Calculated properties

trigonal Al₃NiRu (space group P3m1) was studied in r²SCAN, where its elastic constant C33 equals 299.2 GPa, its elastic constant C44 equals 69.99 GPa, its Voigt-Reuss-Hill Poisson ratio ν_VRH equals 0.297, its isotropic aggregate V_P equals 6.625 km s⁻¹, its transverse sound velocity v_t of the polycrystalline aggregate equals 3.558 km s⁻¹ and its Debye temperature from elastic wave velocities equals 484.5 K. Within r²SCAN, rhombohedral Hf₃Co₄Al (space group R3̄m) (lattice fixed to that of Hf₃Ru₄Al) is found to have an elastic constant C33 of 229.9 GPa, an elastic constant C44 of 73.45 GPa, a largest atomic spin magnetic moment of 1.329 μB, a Voigt-Reuss-Hill Poisson ratio ν_VRH of 0.221, an isotropic aggregate V_P of 4.609 km s⁻¹ and a transverse sound velocity v_t of the polycrystalline aggregate of 2.760 km s⁻¹.